{"compound": "orthorhombic Al1 Fe2 Sc2", "space_group": "Immm", "method": "DFT-r2SCAN", "remark": "doubtful; without LO-TO splitting", "top zone-centre optical mode [cm^-1]": 360}
{"compound": "La4Ag3Zn", "space_group": "P4/mmm", "system": "at 4 GPa", "method": "DFT-PBEsol", "remark": "without LO-TO splitting", "top zone-centre optical mode [cm^-1]": 134}
{"compound": "NaLiTa2S4", "space_group": "P-3m1", "method": "DFT-PBEsol", "remark": "without LO-TO splitting", "top zone-centre optical mode [cm^-1]": 431}
{"compound": "tetragonal Ga1 Nb1 O4", "space_group": "I-4", "method": "PET-OMAD-S (machine-learned potential)", "remark": "without LO-TO splitting", "top zone-centre optical mode [cm^-1]": 1009}
{"compound": "tetragonal Au1 Nb7", "space_group": "P4/mmm", "method": "DFT-r2SCAN", "remark": "without LO-TO splitting", "top zone-centre optical mode [cm^-1]": 242}
{"compound": "tetragonal Al3 Co4 In3 Mn2", "space_group": "I4/mmm", "method": "MACE-MPA-0 (machine-learned potential)", "remark": "without LO-TO splitting", "top zone-centre optical mode [cm^-1]": 280}
{"compound": "orthorhombic Ga1 In5 P4 Sb2", "space_group": "C222", "method": "MACE-MPA-0 (machine-learned potential)", "remark": "without LO-TO splitting", "top zone-centre optical mode [cm^-1]": 306}
{"compound": "purple plague (AuAl2)", "system": "ε_biax = -1% in the (111) plane", "method": "DFT-PBEsol", "remark": "without LO-TO splitting", "top zone-centre optical mode [cm^-1]": 272}
{"compound": "monoclinic Cu2 Na2 Te4 Ti1", "space_group": "C2/m", "method": "MACE-MPA-0 (machine-learned potential)", "remark": "without LO-TO splitting", "top zone-centre optical mode [cm^-1]": 171}
{"compound": "tetragonal Al1 Au2 Cd1", "space_group": "P4/mmm", "method": "PET-OMat-S (machine-learned potential)", "remark": "without LO-TO splitting", "top zone-centre optical mode [cm^-1]": 219}
{"compound": "rhombohedral F1 Ga1 S1", "space_group": "R3m", "system": "at 8 GPa", "method": "BLYP+D3(BJ)", "remark": "without LO-TO splitting", "top zone-centre optical mode [cm^-1]": 600}
{"compound": "rhombohedral Cl2 Cs1 In1", "space_group": "R-3m", "method": "PET-MAD-S 1.6 (machine-learned potential)", "remark": "without LO-TO splitting", "top zone-centre optical mode [cm^-1]": 137}
{"compound": "orthorhombic Cd2 Hg2 S1 Se2 Te1", "space_group": "Amm2", "method": "PET-OMat-S (machine-learned potential)", "remark": "without LO-TO splitting", "top zone-centre optical mode [cm^-1]": 236}
{"compound": "orthorhombic Ge1 Hf1 Mo1", "space_group": "Pnma", "system": "uniaxial strain ε = +0.5% along [010]", "method": "DFT-r2SCAN", "remark": "without LO-TO splitting", "top zone-centre optical mode [cm^-1]": 308}
{"compound": "Ni2PtMn", "space_group": "P4/mmm", "system": "on the lattice of Ni2PtPd", "method": "SOGGA", "remark": "without LO-TO splitting", "top zone-centre optical mode [cm^-1]": 250}
{"compound": "trigonal Al2 Pd1 Pt3 Zr2", "space_group": "P3m1", "method": "MACE-MPA-0 (machine-learned potential)", "remark": "without LO-TO splitting", "top zone-centre optical mode [cm^-1]": 315}
{"compound": "orthorhombic Ca1 Ga4 La1", "space_group": "Imm2", "method": "DFT-PBEsol", "remark": "without LO-TO splitting", "top zone-centre optical mode [cm^-1]": 207}
{"compound": "HBr phase III", "method": "r²SCAN+D3(BJ)", "remark": "without LO-TO splitting", "top zone-centre optical mode [cm^-1]": 2320}
{"compound": "rhombohedral P1 Sc2 Sn1", "space_group": "R-3m", "method": "DFT-PBEsol", "remark": "without LO-TO splitting", "top zone-centre optical mode [cm^-1]": 370}
{"compound": "Ba2InO3F", "space_group": "P4/nmm", "method": "DFT-r2SCAN", "remark": "without LO-TO splitting", "top zone-centre optical mode [cm^-1]": 583}
{"compound": "cubic Ga1 Pt1 V1", "space_group": "F-43m", "method": "DFT-PBEsol", "remark": "without LO-TO splitting", "top zone-centre optical mode [cm^-1]": 230}
{"compound": "tetragonal Hg1 Lu1 O2 Y1", "space_group": "I4mm", "method": "MACE-MPA-0 (machine-learned potential)", "remark": "doubtful: it relaxed to a cell whose proportions differ from the given one's by over 8%; without LO-TO splitting", "top zone-centre optical mode [cm^-1]": 453}
{"compound": "tetragonal Ag3 Cu1", "space_group": "P4/mmm", "method": "PET-OMAD-S (machine-learned potential)", "remark": "without LO-TO splitting", "top zone-centre optical mode [cm^-1]": 202}
{"compound": "AgAl3", "space_group": "Pmmm", "system": "on the lattice of NiAl3", "method": "DFT-PBEsol", "remark": "without LO-TO splitting", "top zone-centre optical mode [cm^-1]": 416}
{"compound": "wurtzite BeO", "space_group": "P63mc", "method": "DFT-r2SCAN", "remark": "without LO-TO splitting", "top zone-centre optical mode [cm^-1]": 890, "lab value": "highest zone-centre phonon 1097 cm⁻¹ (bromellite, Raman)"}
{"compound": "Y7InO12", "space_group": "Pm", "method": "SevenNet-0 (machine-learned potential)", "remark": "without LO-TO splitting", "top zone-centre optical mode [cm^-1]": 590}
{"compound": "monoclinic I3 P1 Zn3", "space_group": "Pm", "system": "uniaxial strain ε = -2.4% along [100]", "method": "DFT-PBEsol", "remark": "without LO-TO splitting", "top zone-centre optical mode [cm^-1]": 385}
{"compound": "TiCr5", "space_group": "C2/m", "system": "-2.4% biaxial strain in the (010) plane", "method": "DFT-r2SCAN", "remark": "without LO-TO splitting", "top zone-centre optical mode [cm^-1]": 383}
{"compound": "rhombohedral Ba1 Bi2 O4", "space_group": "R-3m", "method": "HSE06+D3", "remark": "without LO-TO splitting", "top zone-centre optical mode [cm^-1]": 701}
{"compound": "ferroelectric LiTaO3", "system": "at 5 GPa", "method": "DFT-r2SCAN", "remark": "without LO-TO splitting", "top zone-centre optical mode [cm^-1]": 933}
{"compound": "tetragonal Ge2 Hf1 Ta2 Zr1", "space_group": "I4mm", "system": "uniaxial strain ε = -0.5% along [110]", "method": "DFT-r2SCAN", "remark": "without LO-TO splitting", "top zone-centre optical mode [cm^-1]": 245}
{"compound": "rhombohedral C2 Ti1 V1", "space_group": "R3m", "method": "DFT-HSE06", "remark": "without LO-TO splitting", "top zone-centre optical mode [cm^-1]": 728}